First-principles data

| crystal | space group | system | functional | remark | result | measured |
|---|---|---|---|---|---|---|
| SiGe | #12 | - | DFT-LDA | doubtful: it includes the strain energy of another functional's geometry | formation energy per atom 0.02 eV per atom | - |
| alumina(11-20) surface | #148 | 9.6 Å slab | HSE06@PBE | - | ionization potential (IP) 8.65 eV | - |
| In2AlN3 | #8 | - | r²SCAN+D3(BJ)-ATM | - | Debye characteristic temperature from elastic data 486.0 K | - |
| NiPt3GeSi3 | #6 | - | revTPSS | - | D(E) averaged from about 0.4 eV below to about 0.4 eV above E_F 0.297 states/eV per atom | - |
| Ga3Al2As4Sb(11-20) surface | #160 | 8.2 Å slab | vdW-DF-cx | - | ionization potential (IP) 4.93 eV | - |
| hcp Ru | P63/mmc | - | DFT (PBE) | - | D(E) averaged from about 0.2 eV below to about 0.2 eV above E_F 0.843 states/eV per atom; average v_F 6.281 10⁵ m/s | - |
| rhombohedral sodium niobate | #161 | F substituting for O (F_O), substitution level 1/18 | r²SCAN+D3(BJ)-ATM | - | theoretical largest energy gap near the Fermi level 2.323 eV; theoretical E_LUMO − E_HOMO 0.000 eV | undoped NaNbO3 (Pbcm): band gap 3.48 eV |
| L12 Fe3Pt(111) surface | - | 6.4 Å slab | DFT (PBEsol) | - | mean nearest-neighbour distance 2.570 Å; height difference between the highest and lowest nuclei in the film 4.291 Å; min. internuclear distance 2.552 Å | - |
| InAlAsP | #25 | neutral As-site vacancy (V_As), 32-site supercell, all Δμ = 0 relative to the elemental phases | r2SCAN meta-GGA | doubtful: it includes the strain energy of another functional's geometry | formation energy 3.35 eV | - |
| BaSrHf2O6 | Cmmm | neutral O interstitial, 30-atom cell | r2SCAN meta-GGA | - | displacement d_max of the most displaced host atom 0.532 Å | - |
| Sc3In2N5 | C2/m | (100) surface, 13.8 Å film | r2SCAN meta-GGA | - | workfunction 5.18 eV | - |
| covellite copper(II) sulfide | #194 | Sb substituting for Cu (Sb_Cu) (3-fold site), 5.56% Sb-doped | DFT-LDA | doubtful: the cell's symmetry or starting geometry may have kept it from a lower structure | D(E) averaged from about 0.4 eV below to about 0.4 eV above E_F 0.289 states/eV per atom | - |
| Pt2Ni3Cu | - | (001) film, t_film ≈ 12 Å, surface ∥ parent {101}_tet | DFT-LDA | doubtful | D(E) averaged from about 0.2 eV below to about 0.2 eV above E_F 1.748 states/eV per atom | - |
| Mg3In2SiO8 | #1 | neutral In-site vacancy (V_In) (site 1 of 2), 28-site supercell, all Δμ = 0 relative to the elemental phases | SCAN | doubtful: it includes the strain energy of another functional's geometry | formation energy 9.27 eV | - |
| Y2Sc2Si2O9F | #1 | near configuration | DFT (PBEsol) | doubtful: the reference from which the result counts may be unsound | defect pairing energy (negative when pairing is favourable) -1.806 eV | - |
| fluorite-type cobalt disilicide(111) surface | - | 15.5 Å slab | rVV10 | - | workfunction 5.19 eV | CoSi2 (Fm-3m): work function 4.4 eV (approximate mid-value of reported values) |
| paraguanajuatite (bismuth selenide) | - | - | DFT-LDA | doubtful: the gap is so narrow that the bands may be crossed or inverted | theoretical electronic band gap 0.02 eV | band gap 0.27 eV (tetradymite, 298 K) |
| Pb2STe | #166 | - | DFT-LDA | doubtful: it includes the strain energy of another functional's geometry | formation energy per atom -0.47 eV per atom | - |
| LaRu2As2 | #139 | - | r2SCAN meta-GGA | - | volume 19.1 Å^3/atom | - |
| LuYO3 | C2/m | - | r2SCAN meta-GGA | - | electron effective mass m* 0.82 m₀ | - |
| Ge3Si | #2 | - | r2SCAN meta-GGA | - | a 3.966 Å; b-axis lattice constant 6.864 Å; lattice parameter c 6.868 Å | - |
| Mg6SnPbO2 | I4/mmm | B substituting for O, 1 in 6 | DFT (PBE) | - | substitution energy E_sub 6.19 eV | - |
| ZrTi3Si4 | #36 | Al substituting for Si (Al_Si) (site 3 of 3), substitution level 1/16 | AM05 | doubtful: it includes the strain energy of another functional's geometry | substitution energy E_sub 1.11 eV | - |
| TaCo2Al | P4/mmm | - | DFT (PBE) | - | volume 13.3 Å^3/atom | - |